Relaxed structures from a DFT study of the reaction H2O2* → 2 OH* on Ir(111) precovered with 9.7 O per nm²

They can include metastable forms and reference structures, such as a clean host or a free molecule. Learned potentials proposed many of the starting structures, and made any amorphous part.

A slab (Ir96O10), relaxed in rev-vdW-DF2 with the first 64 atoms held:
106
Lattice="10.9144 0 0 -5.4572 9.4522 0 0 0 27.5" pbc="T T F"
Ir 1.364 0.788 6
Ir 4.093 0.788 6
Ir 6.822 0.788 6
Ir 9.55 0.788 6
Ir 0 3.151 6
Ir 2.729 3.151 6
Ir 5.457 3.151 6
Ir 8.186 3.151 6
Ir -1.364 5.514 6
Ir 1.364 5.514 6
Ir 4.093 5.514 6
Ir 6.822 5.514 6
Ir -2.729 7.877 6
Ir 0 7.877 6
Ir 2.729 7.877 6
Ir 5.457 7.877 6
Ir 0 0 8.228
Ir 2.729 0 8.228
Ir 5.457 0 8.228
Ir 8.186 0 8.228
Ir -1.364 2.363 8.228
Ir 1.364 2.363 8.228
Ir 4.093 2.363 8.228
Ir 6.822 2.363 8.228
Ir -2.729 4.726 8.228
Ir 0 4.726 8.228
Ir 2.729 4.726 8.228
Ir 5.457 4.726 8.228
Ir -4.093 7.089 8.228
Ir -1.364 7.089 8.228
Ir 1.364 7.089 8.228
Ir 4.093 7.089 8.228
Ir 0 1.575 10.456
Ir 2.729 1.575 10.456
Ir 5.457 1.575 10.456
Ir 8.186 1.575 10.456
Ir -1.364 3.938 10.456
Ir 1.364 3.938 10.456
Ir 4.093 3.938 10.456
Ir 6.822 3.938 10.456
Ir -2.729 6.301 10.456
Ir 0 6.301 10.456
Ir 2.729 6.301 10.456
Ir 5.457 6.301 10.456
Ir -4.093 8.665 10.456
Ir -1.364 8.665 10.456
Ir 1.364 8.665 10.456
Ir 4.093 8.665 10.456
Ir 1.364 0.788 12.684
Ir 4.093 0.788 12.684
Ir 6.822 0.788 12.684
Ir 9.55 0.788 12.684
Ir 0 3.151 12.684
Ir 2.729 3.151 12.684
Ir 5.457 3.151 12.684
Ir 8.186 3.151 12.684
Ir -1.364 5.514 12.684
Ir 1.364 5.514 12.684
Ir 4.093 5.514 12.684
Ir 6.822 5.514 12.684
Ir -2.729 7.877 12.684
Ir 0 7.877 12.684
Ir 2.729 7.877 12.684
Ir 5.457 7.877 12.684
Ir 5.455 0.016 14.889
Ir 9.554 2.343 14.909
Ir 1.365 2.365 14.913
Ir 4.096 2.361 14.936
Ir 6.83 2.367 14.931
Ir 0.002 4.744 14.881
Ir 2.746 4.716 14.882
Ir 5.456 4.746 14.887
Ir 8.174 4.718 14.877
Ir -4.105 7.109 14.919
Ir -1.358 7.084 14.914
Ir 1.386 7.1 14.909
Ir -2.726 9.428 14.917
Ir 2.727 9.429 14.917
Ir 5.454 9.448 14.859
Ir 4.094 7.089 14.955
Ir 8.233 1.642 17.146
Ir 2.669 1.664 17.139
Ir -1.355 3.945 17.054
Ir 1.338 3.93 17.086
Ir -2.684 6.286 17.093
Ir 5.491 1.571 17.185
Ir 0.008 1.66 17.188
Ir 4.06 3.911 17.166
Ir 6.918 3.95 17.172
Ir -0.066 6.238 17.16
Ir 2.695 6.319 17.175
Ir 5.497 6.291 17.247
Ir -1.404 8.563 17.168
Ir 1.408 8.601 17.181
Ir -4.059 8.681 17.196
Ir 4.061 8.656 17.204
O 4.033 0.759 18.347
O 6.886 0.771 18.418
O 9.56 0.848 18.446
O 5.496 3.185 18.433
O 1.303 5.427 18.441
O 4.036 5.48 18.443
O 1.371 0.859 18.465
O 6.974 5.523 18.476
O -0.016 7.809 18.462
O 5.473 7.918 18.47
